Ti2Mg [Cmcm, #63] by PET-MAD-S 1.6 (machine-learned potential) → cell volume per atom 18 A^3/atom
Ga3AlP2As2 [Fmm2, #42], shear strain of +1.8% between the [010] and [001] directions by r2SCAN meta-GGA → strain energy 1.411 meV/atom, shear stress 1.167 GPa
TiNbAl6 [P4/mmm, #123] by DFT (PBEsol) → bulk modulus B 122 GPa
La2W4PbSiGe2C2 [I4mm] by MACE-MPA-0 (machine-learned potential) → single-crystal elastic constant C44 57.66 GPa, frequency of the highest optical mode at Γ in the computed cell 706.5 cm⁻¹, enthalpy of mixing ΔH_mix from the I4mm end members La2W4SiGe3C2 and La2W4Pb3SiC2 -8.131 meV/atom, polycrystalline Poisson's ratio ν (Hill average) 0.293, vL (polycrystal) 4.485 km/s, polycrystalline shear wave velocity 2.425 km/s
V3GaO8 [Cm, #8], -3.6% uniaxial deformation along [010] by HSE06 hybrid DFT → calculated E_gap 1.8 eV
Mg2CdZnO4 [P-4m2, #115] by rMS-RPBEl → heat of formation -1.8 eV atom⁻¹
B2 PdCu, (111) plane strained biaxially by -1.5% by DFT (PBEsol) (remark: without LO-TO splitting) → maximum zone-center phonon frequency (no LO-TO splitting) 241 cm⁻¹
NbPd2Zn [I4/mmm] by DFT-LDA → electronic DOS in a window of about ±0.4 eV centered on the Fermi energy 0.814 states/eV per atom
YGaN2 [R3m] by DFT-LDA → mh* (harmonic average over directions) 1.779 m_0
GaNbO4 [P2/c] by PET-OMAD-S (machine-learned potential) → Hill-averaged shear modulus GH 73.64 GPa, polycrystalline Young's modulus (Hill) 196.3 GPa, polycrystalline Poisson's ratio ν (Hill average) 0.333, vL (polycrystal) 7.053 km/s, polycrystalline shear wave velocity 3.529 km/s, elastic-constant Debye temperature TD 536.4 K
PbMgSnS3 [Imm2, #44] by DFT (PBEsol) (remark: doubtful: the gap is so narrow that the bands may be inverted) → mh* (harmonic average over directions) 0.308 m_0
BaMgSe2 [Cmcm, #63] by SOGGA → heat of formation -1.6 eV atom⁻¹